formula; symmetry; system; theory; remark; result
ordered W0.5Mo0.5Se2; -; free-standing 2D crystal, +0.75% uniaxial strain along a shortest lattice vector; DFT-PBEsol; doubtful: the k-points may have missed a band edge, or a crossing of bands; electron affinity χ 3.72 eV
Co2AgTi; P-6m2; -; DFT-PBE; doubtful; magnetic moment 0.27 μ_B/atom